Calculated properties

RPBE on r²SCAN geometries gives vacancy-assisted platinum migration in RuSi [Pm-3m, No. 221] (substitutional on the Ru site, paired with V_Ru) (remark: not checked against measurements; an upper bound; activation energies built on it missed their lab check) a migration barrier (in all three dimensions) of 3.65 eV and a top of the highest hop in which the guest moves (above the lowest guest-vacancy pair) of 2.59 eV.